DFT results

Crystal	Space group	Theory	Remark	Formation energy per atom [eV atom⁻¹]
Sr2OsO6	#147	DFT-LDA	-	-2.28
SrSn4Se5	#71	DFT-LDA	doubtful: it includes the strain energy of another functional's geometry	-0.73
GaAl3As2Sb2	#8	DFT-LDA	-	-0.29
Hf3S2	I4/mmm	RPA@r2SCAN	-	-1.26
Ga2Al2In3P7	#44	SevenNet-0 (machine-learned potential)	-	-0.39
YInSiGeO7	#1	r2SCAN meta-GGA	-	-2.67
ScPt2Sn	P63/mmc	DFT-LDA	doubtful: it includes the strain energy of another functional's geometry	-0.92
HfTiGeSi3	C2	r2SCAN+D3(BJ)	-	-0.50
Zr5Cr	#123	PET-OMat-S (machine-learned potential)	-	0.10
CSi3Ge4	#156	PET-OMat-S (machine-learned potential)	-	0.28
WTiSi2	Imm2	r2SCAN+D3(BJ)-ATM+SOC	-	-0.29
WMoSi2	P4mm	r2SCAN meta-GGA	-	-0.30
Sr4NiPtZn2N2	I4/mmm	r2SCAN meta-GGA	-	-0.45
SnBiF5	#15	r2SCAN meta-GGA	-	-2.43
ZrTiAs2	P-3m1	r2SCAN-L	-	-0.89
La6Zn4AlIn	#139	r2SCAN+SOC	-	-0.38
La2BiAs	#166	rMS-RPBEl	-	-1.35
SrCdSn2O6	#146	DFT (PBEsol)	-	-1.92
CdAlB4	#191	DFT (PBEsol)	-	0.18
Cd3ZnS3Se	#6	DFT-LDA	-	-0.69
ReWCr10	#12	optB88-vdW	doubtful: it includes the strain energy of another functional's geometry	0.09
BaSbAsO6	#149	DFT-LDA	-	-2.12
InGa3S2Se4	#1	DFT (PBEsol)	-	-0.57
HfTiCSb	#187	DFT (PBEsol)	-	-0.79